DFT results

KS (Immm)
functional: HSE06
calculated electronic band gap: 2.66 eV

rhombohedral ordered In0.2Al0.8P0.2As0.8 (#160)
functional: HISS
calculated electronic band gap: 1.73 eV

tetragonal Ti2WRh3 (#123)
functional: HSE06
calculated electronic band gap: 0.00 eV

hexagonal RbYO2 (#194)
functional: PBEsol
calculated electronic band gap: 3.81 eV

tetragonal Zr2N2O (#139)
functional: TASK
calculated electronic band gap: 2.47 eV

PbGeSiN4 (Imma), on the lattice of SnGeSiN4
functional: HSE06
calculated electronic band gap: 1.50 eV

Ca3Be2Cu2As4 (P-3m1)
functional: HSE06
remark: doubtful
calculated electronic band gap: 0.41 eV

rhombohedral KNbO3 (R3m), -2% biaxial strain in the (0001) plane
functional: HSE06
calculated electronic band gap: 3.38 eV